Computed values

Formula; Symmetry; System; Method; Remark; Result
tetragonal ThNi₈BeSi₄; I4/mcm; -; DFT (PBEsol); -; theoretical band gap E_g 0.0 eV
Mg3SiO5; R-3; -; r2SCAN meta-GGA; -; "crystallographic density D_x 2.74 g/cm^3; cohesive energy per atom 5.56 eV/atom"
tetragonal CaIr₄Ga₄; P4/mmm; -; r2SCAN meta-GGA; -; "G-modulus 67 GPa; Young's modulus 178 GPa"
hexagonal Sc₃Bi; P6₃/mmc; -; r2SCAN meta-GGA; -; theoretical band gap E_g 0.0 eV
rhombohedral CoNbCl₆; R-3; -; r2SCAN+U; -; formation energy from the elements -1.3 eV/atom
triclinic ScCrF₅; P-1; double counting: following, kelvin: 600; PBEsol+DMFT at 600 K, paramagnetic; -; "DMFT-calculated electronic gap of the paramagnet 3.5 eV; largest PM-state long-lived site magnetic moment along one axis calculated with DMFT 3.9 μ_B; maximum instantaneous local moment along a single axis (DMFT) 3.95 μ_B"
orthorhombic Hf₂Zr₃PbSb₃; Cmcm; -; r2SCAN+rVV10; -; net magnetic moment μ 0.0 μ_B/atom
hexagonal PrCo₄Ni; P-6m2; -; r2SCAN meta-GGA; 4f moments left out; "largest atomic magnetic moment 1.84 μ_B; volume magnetization μ_0M 0.90 T; unsigned degree of spin polarisation at E_F 59 %; E(lowest non-FM order) − E(FM) 48 meV per magnetic atom"
cubic NbRe; Fd-3m; -; r2SCAN meta-GGA; -; "G-modulus 136 GPa; Young's modulus 351 GPa"
(C2H8N)2(Br2)Br2; C2/m; -; r2SCAN+D4; -; atomic volume 12 Å³ per atom
LaMn2As2; I4/mmm; double counting: fixed, kelvin: 600; PBEsol+DMFT at 600 K with a fixed double counting, paramagnetic; -; "DMFT-calculated electronic gap of the paramagnet 0.0 eV; largest PM-state long-lived site magnetic moment along one axis calculated with DMFT 3.4 μ_B; maximum instantaneous local moment along a single axis (DMFT) 3.62 μ_B"
wurtz-stannite Ag₂HgGeS₄; Pmn2₁; -; r2SCAN meta-GGA; -; "energy released on O₂ uptake 4.06 eV per molecule; first-step O₂ uptake by mass 3.9 %"